Simulation summary

r2SCAN with spin–orbit coupling predicts that conduction electrons in monoclinic strontium acetylide has a thermopower S with 1e+18 carriers/cm³ at 900 K of -572 μV/K, a thermopower S with 1e+19 carriers/cm³ at 900 K of -374 μV/K and a thermopower S with 1e+20 carriers/cm³ at 900 K of -187 μV/K.

r2SCAN with spin–orbit coupling predicts that valence-band holes in AlAgP$_{2}$S$_{6}$ (C2) has a thermopower S with 1e+18 carriers/cm³ at 900 K of 746 μV/K, a thermopower S with 1e+19 carriers/cm³ at 900 K of 548 μV/K, a thermopower S with 1e+20 carriers/cm³ at 900 K of 352 μV/K and a thermopower S with 1e+21 carriers/cm³ at 900 K of 166 μV/K.

HSE06 with spin–orbit coupling gives valence-band holes in magnesium mercury zinc sulfide (MgHgZn$_{2}$S$_{4}$) (I-42m) a thermopower S with 1e+18 carriers/cm³ at 900 K of 759 μV/K, a thermopower S with 1e+19 carriers/cm³ at 900 K of 561 μV/K, a thermopower S with 1e+20 carriers/cm³ at 900 K of 364 μV/K and a thermopower S with 1e+21 carriers/cm³ at 900 K of 182 μV/K.

r2SCAN with spin–orbit coupling gives valence-band holes in wurtzstannite CZGeS (remark: The undoped crystal's own electrons and holes change the coefficient by 10 μV/K or more up to 10¹⁸ per cm³ at 900 K, and the second set's often at heavier doping and lower temperature too. Those values hang on the gap, and on giving electrons and holes the same relaxation time. r2SCAN usually makes a gap too narrow. HSE06 gives these bands a gap of 1.77 eV) a thermopower S with 1e+18 carriers/cm³ at 900 K of 481 μV/K, a thermopower S with 1e+19 carriers/cm³ at 900 K of 502 μV/K, a thermopower S with 1e+20 carriers/cm³ at 900 K of 313 μV/K and a thermopower S with 1e+21 carriers/cm³ at 900 K of 155 μV/K.

r2SCAN with spin–orbit coupling gives electrons in Cu2CdSnTe2S2 (Fmm2) (remark: The undoped crystal's own electrons and holes change the coefficient by 10 μV/K or more up to 10¹⁸ per cm³ at 300 K, up to 10¹⁹ at 600 K and up to 10²⁰ at 900 K, and the second set's often at heavier doping and lower temperature too. Those values hang on the gap, and on giving electrons and holes the same relaxation time. r2SCAN usually makes a gap too narrow. HSE06 gives these bands a gap of 0.53 eV) a thermopower S with 1e+18 carriers/cm³ at 900 K of -50 μV/K, a thermopower S with 1e+19 carriers/cm³ at 900 K of -70 μV/K and a thermopower S with 1e+20 carriers/cm³ at 900 K of -122 μV/K.

r2SCAN with spin–orbit coupling gives conduction electrons in NaH$_{2}$AsO$_{4}$·H$_{2}$O (P2$_{1}$/m) a thermopower S with 1e+18 carriers/cm³ at 900 K of -562 μV/K, a thermopower S with 1e+19 carriers/cm³ at 900 K of -365 μV/K and a thermopower S with 1e+20 carriers/cm³ at 900 K of -180 μV/K.

r2SCAN with spin–orbit coupling predicts that holes in Hg4TeSeS2 (I-42m) (remark: The undoped crystal's own electrons and holes change the coefficient by 10 μV/K or more up to 10¹⁹ per cm³ at 300 K, up to 10²⁰ at 600 K and up to 10²⁰ at 900 K, and the second set's often at heavier doping and lower temperature too. Those values, of which some even have their sign reversed, hang on the gap, and on giving electrons and holes the same relaxation time. r2SCAN usually makes a gap too narrow) has a thermopower S with 1e+18 carriers/cm³ at 900 K of -36 μV/K, a thermopower S with 1e+19 carriers/cm³ at 900 K of -11 μV/K, a thermopower S with 1e+20 carriers/cm³ at 900 K of 169 μV/K and a thermopower S with 1e+21 carriers/cm³ at 900 K of 127 μV/K.

r2SCAN with spin–orbit coupling gives valence-band holes in calcium platinum oxide (Ca$_{2}$Pt$_{3}$O$_{8}$) (R-3m) (remark: The undoped crystal's own electrons and holes change the coefficient by 10 μV/K or more up to 10¹⁸ per cm³ at 900 K, and the second set's often at heavier doping and lower temperature too. Those values hang on the gap, and on giving electrons and holes the same relaxation time. r2SCAN usually makes a gap too narrow. HSE06 gives these bands a gap of 2.98 eV) a thermopower S with 1e+18 carriers/cm³ at 900 K of 730 μV/K, a thermopower S with 1e+19 carriers/cm³ at 900 K of 571 μV/K, a thermopower S with 1e+20 carriers/cm³ at 900 K of 374 μV/K and a thermopower S with 1e+21 carriers/cm³ at 900 K of 178 μV/K.

r2SCAN with spin–orbit coupling predicts that conduction electrons in SnHgAg$_{2}$TeSe$_{3}$ (Cm) (remark: The undoped crystal's own electrons and holes change the coefficient by 10 μV/K or more up to 10¹⁸ per cm³ at 300 K, up to 10¹⁹ at 600 K and up to 10¹⁹ at 900 K, and the second set's often at heavier doping and lower temperature too. Those values hang on the gap, and on giving electrons and holes the same relaxation time. r2SCAN can close a real gap. HSE06 gives these bands a gap of 0.23 eV) has a thermopower S with 1e+18 carriers/cm³ at 900 K of -50 μV/K, a thermopower S with 1e+19 carriers/cm³ at 900 K of -75 μV/K and a thermopower S with 1e+20 carriers/cm³ at 900 K of -117 μV/K.

r2SCAN with spin–orbit coupling predicts that conduction electrons in Ag$_{2}$BaGeSeS$_{3}$ (P1) (remark: The undoped crystal's own electrons and holes change the coefficient by 10 μV/K or more up to 10¹⁸ per cm³ at 900 K, and the second set's often at heavier doping and lower temperature too. Those values hang on the gap, and on giving electrons and holes the same relaxation time. r2SCAN usually makes a gap too narrow. HSE06 gives these bands a gap of 1.46 eV) has a thermopower S with 1e+18 carriers/cm³ at 900 K of -548 μV/K, a thermopower S with 1e+19 carriers/cm³ at 900 K of -379 μV/K, a thermopower S with 1e+20 carriers/cm³ at 900 K of -196 μV/K and a thermopower S with 1e+21 carriers/cm³ at 900 K of -76 μV/K.

HSE06 with spin–orbit coupling predicts that conduction electrons in α-cristobalite aluminium orthophosphate has a thermopower S with 1e+18 carriers/cm³ at 900 K of -558 μV/K, a thermopower S with 1e+19 carriers/cm³ at 900 K of -361 μV/K and a thermopower S with 1e+20 carriers/cm³ at 900 K of -176 μV/K.

r2SCAN with spin–orbit coupling predicts that conduction electrons in cubic perovskite rubidium magnesium trifluoride (Pm-3m) has a thermopower S with 1e+18 carriers/cm³ at 900 K of -541 μV/K, a thermopower S with 1e+19 carriers/cm³ at 900 K of -344 μV/K and a thermopower S with 1e+20 carriers/cm³ at 900 K of -161 μV/K.

r2SCAN with spin–orbit coupling gives valence-band holes in ordered Mg$_{0.8}$Hg$_{0.2}$S (R3m) a thermopower S with 1e+18 carriers/cm³ at 900 K of 659 μV/K, a thermopower S with 1e+19 carriers/cm³ at 900 K of 460 μV/K, a thermopower S with 1e+20 carriers/cm³ at 900 K of 262 μV/K and a thermopower S with 1e+21 carriers/cm³ at 900 K of 72 μV/K.

r2SCAN with spin–orbit coupling gives valence-band holes in SrZrP$_{2}$O$_{8}$ (P-1) (remark: The holes are so heavy that they may hop rather than move in bands, which the calculation assumes) a thermopower S with 1e+18 carriers/cm³ at 900 K of 836 μV/K, a thermopower S with 1e+19 carriers/cm³ at 900 K of 638 μV/K, a thermopower S with 1e+20 carriers/cm³ at 900 K of 440 μV/K and a thermopower S with 1e+21 carriers/cm³ at 900 K of 245 μV/K.

r2SCAN with spin–orbit coupling gives valence-band holes in rock-salt holmium monobismuthide (remark: The undoped crystal's own electrons and holes change the coefficient by 10 μV/K or more up to 10²¹ per cm³ at 300 K, up to 10²¹ at 600 K and up to 10²¹ at 900 K, and the second set's often at heavier doping and lower temperature too. Those values, of which some even have their sign reversed, hang on the overlap, and on giving electrons and holes the same relaxation time. r2SCAN can close a real gap. In the DFT code and without spin-orbit coupling, HSE06 gives these bands no gap) a thermopower S with 1e+18 carriers/cm³ at 900 K of -17 μV/K, a thermopower S with 1e+19 carriers/cm³ at 900 K of -17 μV/K, a thermopower S with 1e+20 carriers/cm³ at 900 K of -16 μV/K and a thermopower S with 1e+21 carriers/cm³ at 900 K of 1 μV/K.

HSE06 with spin–orbit coupling predicts that electrons in KHgF3 (Pm-3m) has a thermopower S with 1e+18 carriers/cm³ at 900 K of -515 μV/K, a thermopower S with 1e+19 carriers/cm³ at 900 K of -319 μV/K and a thermopower S with 1e+20 carriers/cm³ at 900 K of -140 μV/K.

r2SCAN with spin–orbit coupling gives conduction electrons in silver indium gallium selenide (Ag$_{2}$InGaSe$_{4}$) (I-4) (remark: The undoped crystal's own electrons and holes change the coefficient by 10 μV/K or more up to 10¹⁸ per cm³ at 900 K, and the second set's often at heavier doping and lower temperature too. Those values hang on the gap, and on giving electrons and holes the same relaxation time. r2SCAN usually makes a gap too narrow. HSE06 gives these bands a gap of 1.15 eV) a thermopower S with 1e+18 carriers/cm³ at 900 K of -296 μV/K and a thermopower S with 1e+19 carriers/cm³ at 900 K of -166 μV/K.

r2SCAN with spin–orbit coupling gives conduction electrons in Ba$_{2}$H$_{3}$Br (P-3m1) a thermopower S with 1e+18 carriers/cm³ at 900 K of -680 μV/K, a thermopower S with 1e+19 carriers/cm³ at 900 K of -482 μV/K, a thermopower S with 1e+20 carriers/cm³ at 900 K of -288 μV/K and a thermopower S with 1e+21 carriers/cm³ at 900 K of -129 μV/K.

r2SCAN with spin–orbit coupling gives conduction electrons in yttrium zinc titanium oxide (Y$_{2}$ZnTiO$_{6}$) (P2$_{1}$/c) a thermopower S with 1e+18 carriers/cm³ at 900 K of -793 μV/K, a thermopower S with 1e+19 carriers/cm³ at 900 K of -594 μV/K, a thermopower S with 1e+20 carriers/cm³ at 900 K of -397 μV/K and a thermopower S with 1e+21 carriers/cm³ at 900 K of -210 μV/K.

r2SCAN with spin–orbit coupling predicts that valence-band holes in Zn$_{2}$BaSi$_{2}$O$_{7}$ (Cmcm) has a thermopower S with 1e+18 carriers/cm³ at 900 K of 763 μV/K, a thermopower S with 1e+19 carriers/cm³ at 900 K of 565 μV/K, a thermopower S with 1e+20 carriers/cm³ at 900 K of 367 μV/K and a thermopower S with 1e+21 carriers/cm³ at 900 K of 173 μV/K.

r2SCAN with spin–orbit coupling predicts that valence-band holes in molybdenum tetraphosphide (C2/c) (remark: The undoped crystal's own electrons and holes change the coefficient by 10 μV/K or more up to 10²⁰ per cm³ at 300 K, up to 10²⁰ at 600 K and up to 10²⁰ at 900 K, and the second set's often at heavier doping and lower temperature too. Those values, of which some even have their sign reversed, hang on the overlap, and on giving electrons and holes the same relaxation time. r2SCAN can close a real gap. HSE06 gives these bands a gap of 0.03 eV) has a thermopower S with 1e+18 carriers/cm³ at 900 K of -16 μV/K, a thermopower S with 1e+19 carriers/cm³ at 900 K of -15 μV/K, a thermopower S with 1e+20 carriers/cm³ at 900 K of 0 μV/K and a thermopower S with 1e+21 carriers/cm³ at 900 K of 63 μV/K.

HSE06 with spin–orbit coupling predicts that electrons in SrV2O6 (P-31m) has a thermopower S with 1e+18 carriers/cm³ at 900 K of -793 μV/K, a thermopower S with 1e+19 carriers/cm³ at 900 K of -595 μV/K, a thermopower S with 1e+20 carriers/cm³ at 900 K of -396 μV/K and a thermopower S with 1e+21 carriers/cm³ at 900 K of -198 μV/K.

r2SCAN with spin–orbit coupling predicts that conduction electrons in Ag$_{2}$BaGeS$_{4}$ (I-42m) has a thermopower S with 1e+18 carriers/cm³ at 900 K of -459 μV/K, a thermopower S with 1e+19 carriers/cm³ at 900 K of -267 μV/K and a thermopower S with 1e+20 carriers/cm³ at 900 K of -112 μV/K.

HSE06 with spin–orbit coupling predicts that conduction electrons in rock-salt yttrium monoarsenide (Fm-3m) has a thermopower S with 1e+18 carriers/cm³ at 900 K of -26 μV/K, a thermopower S with 1e+19 carriers/cm³ at 900 K of -27 μV/K, a thermopower S with 1e+20 carriers/cm³ at 900 K of -33 μV/K and a thermopower S with 1e+21 carriers/cm³ at 900 K of -44 μV/K.

r2SCAN with spin–orbit coupling predicts that electrons in RbAuO2 (Cmcm) has a thermopower S with 1e+18 carriers/cm³ at 900 K of -802 μV/K, a thermopower S with 1e+19 carriers/cm³ at 900 K of -603 μV/K, a thermopower S with 1e+20 carriers/cm³ at 900 K of -406 μV/K and a thermopower S with 1e+21 carriers/cm³ at 900 K of -215 μV/K.

HSE06 with spin–orbit coupling predicts that valence-band holes in cadmium palladium fluoride (CdPdF$_{6}$) (R-3) has a thermopower S with 1e+18 carriers/cm³ at 900 K of 862 μV/K, a thermopower S with 1e+19 carriers/cm³ at 900 K of 664 μV/K, a thermopower S with 1e+20 carriers/cm³ at 900 K of 466 μV/K and a thermopower S with 1e+21 carriers/cm³ at 900 K of 267 μV/K.

HSE06 with spin–orbit coupling predicts that conduction electrons in Sn$_{2}$Cd$_{2}$SbAs$_{3}$ (C2) has a thermopower S with 1e+18 carriers/cm³ at 900 K of -100 μV/K and a thermopower S with 1e+19 carriers/cm³ at 900 K of -99 μV/K.

HSE06 with spin–orbit coupling predicts that valence-band holes in bismuth tungsten oxide (Aea2) has a thermopower S with 1e+18 carriers/cm³ at 900 K of 833 μV/K, a thermopower S with 1e+19 carriers/cm³ at 900 K of 635 μV/K, a thermopower S with 1e+20 carriers/cm³ at 900 K of 437 μV/K and a thermopower S with 1e+21 carriers/cm³ at 900 K of 239 μV/K.

HSE06 with spin–orbit coupling predicts that holes in FeSi-type OsSi (P213) has a thermopower S with 1e+18 carriers/cm³ at 900 K of 157 μV/K, a thermopower S with 1e+19 carriers/cm³ at 900 K of 381 μV/K, a thermopower S with 1e+20 carriers/cm³ at 900 K of 312 μV/K and a thermopower S with 1e+21 carriers/cm³ at 900 K of 134 μV/K.

HSE06 with spin–orbit coupling predicts that electrons in PtGeS (Pca21) has a thermopower S with 1e+18 carriers/cm³ at 900 K of -608 μV/K, a thermopower S with 1e+19 carriers/cm³ at 900 K of -412 μV/K, a thermopower S with 1e+20 carriers/cm³ at 900 K of -229 μV/K and a thermopower S with 1e+21 carriers/cm³ at 900 K of -106 μV/K.

HSE06 with spin–orbit coupling gives conduction electrons in barium lutetium oxide (Ba$_{2}$Lu$_{2}$O$_{5}$) (P4/mmm) a thermopower S with 1e+18 carriers/cm³ at 900 K of -593 μV/K, a thermopower S with 1e+19 carriers/cm³ at 900 K of -396 μV/K, a thermopower S with 1e+20 carriers/cm³ at 900 K of -207 μV/K and a thermopower S with 1e+21 carriers/cm³ at 900 K of -73 μV/K.

r2SCAN with spin–orbit coupling gives valence-band holes in lanthanum fluoroselenide (P6$_{3}$/mmc) a thermopower S with 1e+18 carriers/cm³ at 900 K of 680 μV/K, a thermopower S with 1e+19 carriers/cm³ at 900 K of 483 μV/K, a thermopower S with 1e+20 carriers/cm³ at 900 K of 289 μV/K and a thermopower S with 1e+21 carriers/cm³ at 900 K of 125 μV/K.